| Formula | Case | Method | TS bond length of the new W-H bond [Å] | Saddle-point distance R(C···H) of the bond broken in the reaction [Å] | Saddle-point distance R(W···N) of the bond broken in the reaction [Å] | Lower limit on ν_i of the TS imaginary mode [1/cm] |
|---|---|---|---|---|---|---|
| (101) face of α-cristobalite (SiO2) bearing 4.9 single silanols (≡Si–OH) per square nanometre | reaction O-W(NtBu)2(NMe2)* → O-WH(NtBu)2* + MeN=CH2 (β-hydride elimination; following O-H* + W(NtBu)2(NMe2)2 → O-W(NtBu)2(NMe2)* + HNMe2; the grafted W is bonded to one O of the surface), 1.63 nm² cell | r²SCAN+rVV10 | 1.83 | 2.09 | 2.20 | 306 |